compound  case  method  remark  result
H-covered Si(001)-2×1 with unrebonded SB steps  reaction AsH3(g) + H* → AsH2* + H2(g) (exchange with a surface group; the two bonds swap partners) at a surface Si atom at a step's edge, 4.73 nm² cell  ωB97M-V//r²SCAN+rVV10 with a CCSD(T) cluster correction  not checked against measurements  adsorption energy before reaction (negative if bound) -0.27 eV; reaction energy (from the separated reactants to the separated products) -0.30 eV; reaction energy (from the separated reactants to the adsorbed products, before desorption) -0.34 eV; desorption energy of the gaseous product 0.03 eV
α-cristobalite SiO2(101) with 4.9 single silanols per nm²  etch step (*O)3Si(OH) + HF(g) → (*O)3SiF + H2O(g) (HF replacing OH, with a neighbouring group of the surface as the proton's relay), 1.63 nm² cell  r²SCAN+rVV10  not checked against measurements  adsorption energy before reaction (negative if bound) -0.72 eV; reaction energy (from the separated reactants to the separated products) -0.26 eV; reaction energy (from the separated reactants to the separated products, at the best site found) -0.34 eV; reaction energy (from the separated reactants to the adsorbed products, before desorption) -0.53 eV; desorption energy of the gaseous product 0.27 eV